InAu₂BiSb₂ (R3m, rhombohedral)
functional: PET-OMat-S (machine-learned potential)
remark: without LO-TO splitting
highest zone-center phonon frequency: 118 cm⁻¹